DFT results

Crystal & Space group & Case & Functional & Remark & Equilibrium activation energy Q for diffusion via Mo vacancies in the Mo-rich limit, measured from its lowest-energy site [eV] & Equilibrium activation energy Q for diffusion via Mo vacancies in the P-rich limit, measured from its lowest-energy site [eV] \\
\hline
MoP & P-6m2 & dissolved Ni, rich limits set by the pure elements or spontaneous vacancies, ignoring other compounds & PBEsol on r2SCAN geometries & the same calculation in r2SCAN missed its lab check & 6.63 & 4.61 \\